Computed values

quartz (silica) (P3_221, trigonal), S_O–H_i center, net spin 0 μB at charge +1 and 1 μB at charge 0, in a metastable form at charge 0 by HSE06 (remark: one charge is never the lowest (negative U); one vibration describes it poorly; from an extrapolated curve; such values missed their lab check) => Huang–Rhys factor for lattice relaxation after the charge-state change +1 → 0, evaluated in charge state 0 43
monoclinic zirconia (P2_1/c, monoclinic), Si_Zr–Si_Zr center, charge +1, spin 1/2, about C1 symmetry, nucleus: Si with 6 O at 1.77 to 1.90 Å, part of the defect, 5.01 Å from the atom with the most spin by PBEsol on HSE06 geometries (remark: the isotropic part lacks core polarization) => ²⁹Si isotropic hyperfine coupling constant -0.11 MHz, ²⁹Si anisotropic hyperfine parameter b (with A∥ = a + 2b) -0.23 MHz
substitutional N on the O site at the (101)-oriented head-to-tail 90° domain wall of tetragonal PbTiO3, charge -1, defect at (0.5, 0.5, 0) of the non-polar parent's cell, one defect per 89 Å² of wall by PBEsol on r2SCAN+rVV10 geometries (remark: not checked against measurements; the periodic cell distorts the wall's potential step; uncorrected for its images' field, which can attract the wall) => defect binding energy at the domain wall, where positive values favour binding 0.006 eV, absolute domain-to-domain energy difference of the defect 0.048 eV
GaN (gallium nitride), Li_Ga–Be_i center, charge +1, spin 1/2, about Cs symmetry by PBEsol on HSE06 geometries => total spin population on the Be atoms 0.00 electrons, total spin population on the Ga atoms 0.00 electrons, total spin population on the Li atoms 0.02 electrons, total spin population on the N atoms 0.98 electrons
amorphous In-Ga mixed oxide with a molar In-to-Ga ratio of 2:1, O atom (of a hydroxyl; neighbours Ga at 1.89 Å (which has 4 O), In at 2.33 Å (6 O), In at 2.35 Å (6 O); H at 1.003 Å; 1.0 Å from the defect) at interstitial H (charge +1; as a hydroxyl; nearest metals Ga at 2.3 Å, In at 2.4 Å, Ga at 2.6 Å, In at 3.0 Å and In at 3.4 Å) by r2SCAN (remark: not checked against measurements; a learned potential made the glass; without the cell's charged background, about 0.2 eV higher per unit of positive charge; with the core hole its sign may differ) => initial-state O 1s core-level binding energy shift relative to the O average in the defect-free film 0.82 eV, initial-state chemical shift of the O 1s XPS binding energy from the same atom's defect-free value 1.17 eV
gas-phase dissociative electron attachment e⁻ + Co(vtms)(CO)(NO) → Co(vtms)(NO)⁻ + CO, vtms: vinyltrimethylsilane by PBE0-D3(BJ)//ωB97X-D3(BJ) (remark: not checked against measurements) => 0 K thermochemical limit for the reaction 0.64 eV
InAs (F-43m), in biaxial tension in (111), equal strains in the plane, free along its normal by r2SCAN => initial slope of the equibiaxial stress–strain curve 122 GPa
amorphous In-Ga-Zn oxide (In:Ga:Zn = 1:3:6), O atom (neighbours Ga at 1.81 Å (which has 4 O), Zn at 1.92 Å (4 O), Zn at 1.97 Å (4 O)), defect-free, quenched sample 8 by LAK ΔSCF on r2SCAN geometries (remark: not checked against measurements; a learned potential made the glass) => O 1s BE shift vs. mean O BE of the defect-free film -0.12 eV